Simulation summary

TiN (No. 225), ordered alloy with Si substituting for 1 of 8 Ti atoms, neutral Ti7SiN8 cell of symmetry Fm-3m, in tension along [100], other stresses relaxed / r2SCAN / bond distance r_Ti–N (bond with the largest elongation, ε$_{tensile}$ = 12.5%) 2.529 angstrom / bond distance r_Ti–N (bond with the largest elongation, ε$_{tensile}$ = 13.8%) 2.608 angstrom
Si2N2O (Cmc21), C on N's site next to C on N's site, charge 0, spin 1, about C1 symmetry, nucleus: Si with 1 O at 1.63 Å, 2 N at 1.72 to 1.73 Å and 1 C at 1.80 Å, 3.55 Å from the atom with the most spin / DD-PBE0 on HSE06 geometries / spin-up minus spin-down electron count in the atom's Voronoi cell 0.018 electrons
the gas-phase reaction [Li(OtBu)]2 → 2 Li(OtBu) / a collision-limit estimate on ωB97M-V//PBE0-D3(BJ) (remark: not checked against measurements) / upper-limit estimate of log10(k$_∞$ / s⁻¹) at T = 200 °C -8.3 / upper-limit estimate of log10(k$_∞$ / s⁻¹) at T = 300 °C -3.7 / upper-limit estimate of log10(k$_∞$ / s⁻¹) at T = 400 °C -0.4
In-Ga-O in the amorphous phase (In:Ga at. ratio 3:1), Ga atom (bonded to 4 O; 3.90 Å from the defect) at an O vacancy holding two H (charge +2; as one H on metal and a hydroxyl; the missing O was bonded to 3 In and 1 Ga; nearest metals In at 2.1 Å, Ga at 2.2 Å, In at 2.2 Å, In at 2.5 Å and In at 3.4 Å) / HSE06 on r2SCAN geometries (remark: such values missed their lab check; a learned potential made the glass) / quadrupole interaction constant C_Q of the ⁷¹Ga nucleus -16.3 MHz
ordinary Si-Si bond with one extra N, near the interface of Si$_4$O$_5$N$_2$ with Si(001), in the silicon, 1.0 Å away from interface 1 / r2SCAN (remark: one site in one model; not checked against measurements) / E$_{bind}$ of N (isolated-atom reference, positive = stable against loss of the atom), same charge 0 with and without the atom 5.25 eV / E$_b$ vs. free N atom (E$_F$ = E$_V$ of Si, positive if bound) 5.25 eV / binding energy relative to an isolated N atom with the Fermi level at Si midgap (positive = bound) 5.47 eV / binding energy relative to an isolated N atom with the Fermi level at the Si conduction band minimum (positive = bound) 5.85 eV
the aqueous cleavage of the Ga-N bond of GaCl2(H2O)-NH2 (a cluster model of GaN) by H3PO4, 3 further explicit waters, etchant at 1 mol/L, a path on which the metal first binds the new group / ωB97M-V/SMD//B3LYP-D4 (remark: this method missed its lab check; the metal has fewer neighbors than in many solids, so may react far more easily than its film; the metal may hold too few waters; ωB97M-V's barriers on metals are below measured ones) / ΔG‡ component at 25 °C from the electronic energy in vacuum 6.8 kJ mol⁻¹ / continuum solvation contribution to the Gibbs energy of activation at 25 °C 63.7 kJ mol⁻¹ / zero-point energy contribution to the Gibbs free energy of activation at 25 °C -16.1 kJ mol⁻¹ / thermal enthalpy component of the free energy barrier at 25 °C 1.1 kJ mol⁻¹ / -TΔS term in the Gibbs free energy barrier at 25 °C -5.0 kJ mol⁻¹
gaseous CoCp(CO)(N2), name: carbonyl(cyclopentadienyl)(dinitrogen)cobalt / binary-encounter-Bethe (BEB) theory on G0W0 levels//ωB97X-D3(BJ) (remark: not checked against measurements; a ground state's spin is unsure) / total electron impact ionisation cross-section at 50 eV 19.8 Å² / total electron impact ionisation cross-section at 70 eV 21.6 Å² / total electron impact ionisation cross-section at 100 eV 21.8 Å² / total electron impact ionisation cross-section at 200 eV 18.6 Å² / total electron impact ionisation cross-section at 500 eV 11.6 Å² / total electron impact ionisation cross-section at 1000 eV 7.28 Å²
excess Rh atom in non-crystalline MgSiO$_3$, total charge 0, sample mean over the set of cells / DD-PBE0 on r2SCAN geometries (remark: not checked against measurements; a learned potential made the glass) / barrier to diffuse 10 Å from its lowest-energy site 1.93 eV